Computed values

ωB97X-D3(BJ) predicts that the product-side complex on the gas-phase ligand-exchange pathway from NbF$_{5}$ + In(CH$_{3}$)$_{3}$ to Nb(CH$_{3}$)F$_{4}$ + In(CH$_{3}$)$_{2}$F (singlet) has a r(In–F) for the bond made in the reaction of 2.19 Å and a Mayer bond order (MBO) of the In–F bond created during the reaction of 0.27.